With DFT-PBEsol, we obtain for the monoclinic Ga<sub>2</sub>Al<sub>2</sub>NP<sub>3</sub>(0 1 0) surface in Cm, No. 8 (5.5 Å thin film) an IP of 5.34 eV.